Q: What does vdW-DF2 give for In5Cl9 in R-3c, rhombohedral (at 3 GPa) (remark: doubtful)?
A: The hole mass (harmonic mean over directions) is 1.901 m_e.

Task: estimate the PBE result for ordered Ta0.5Nb0.5C in P4/mmm, tetragonal.
Answer: volume 11.2 Å³ per atom